Calculated properties

formula; space group; functional; result
Mg6Ni5Rh; Cmmm; r2SCAN meta-GGA; "saturation magnetization 0.023 T; spin polarization at EF 24 %"
CoNiIr2; C2/m; r2SCAN meta-GGA; "saturation magnetization 0.85 T; spin polarization at EF -17 %"
Li2EuGe; Pmmn; r2SCAN meta-GGA; "saturation magnetization 0.93 T; spin polarization at EF 91 %"
BaNiNp2S4; Cmcm; r2SCAN meta-GGA; "saturation magnetization 0.50 T; spin polarization at EF 100 %"
CrTiS3; R-3; r2SCAN meta-GGA; "saturation magnetization 0.53 T; spin polarization at EF 100 %"
Y3AuN; Pm-3m; r2SCAN meta-GGA; "saturation magnetization 0.11 T; spin polarization at EF -46 %"
Ti2Co2RhIrSi2; P-4m2; r2SCAN meta-GGA; "saturation magnetization 0.45 T; spin polarization at EF 100 %"
NiSc7Cl12; R-3; r2SCAN meta-GGA; saturation magnetization 0.025 T